| crystal | space group | system | theory | remark | defect formation energy [eV] |
|---|---|---|---|---|---|
| CsKTl2O2 | P-1 | neutral K vacancy, 36-atom cell, from the pure elements | PET-OMat-S (machine-learned potential) | - | 1.49 |
| alpha-Ga2O3 | - | neutral Li interstitial, supercell size: 40 atoms, chemical potential limit: Ga-rich | PET-OMat-S (machine-learned potential) | - | -0.15 |
| ZrSi2 | Cmcm | neutral Si vacancy (next to 2 Si and 6 Zr), 30-atom cell, Si-rich | r2SCAN meta-GGA | - | 1.03 |
| Hf2Zr3NbN6 | P2/m | neutral O interstitial, 24-atom cell, from the pure elements | DFT (PBE) | doubtful: it includes the strain energy of another functional's geometry | 0.06 |